Calculated properties

PW91 run on InAl₂Sb₃ (P1), Mg_{Al} defect (site 2 of 4), 1 in every 8 substituted (remark: doubtful: it includes the strain energy of another functional's geometry) finished: substitution energy E_sub = 0.31 eV
DFT-r2SCAN run on SnGe2SiO8 (Imm2), Al substituting for Ge (site 1 of 2), 1 in 6 (remark: doubtful) finished: substitution energy E_sub = -2.21 eV